Simulation summary

r²SCAN on HSE06 geometries predicts that C on Si's site next to a vacancy of Si in diamond cubic Si in Fd-3m (charge +1, spin 1/2, about C3v symmetry, nucleus: Si with 3 Si at 2.34 to 2.37 Å, 4.34 Å from the atom with the most spin, mean of 3 alike) (remark: sensitive to the k-mesh) has a net unpaired spin inside the atomic Voronoi polyhedron of 0.011 electrons.
r²SCAN on HSE06 geometries predicts that the vacancy-N pair (V_Si–N_C) in 4H-silicon carbide (4H polytype, charge -2, spin 1/2, on the hexagonal site of C and the quasi-cubic site of Si, about C1 symmetry, nucleus: C with 4 Si at 1.87 to 1.90 Å, 2.91 Å from the atom with the most spin) has a net unpaired spin inside the atomic Voronoi polyhedron of 0.039 electrons.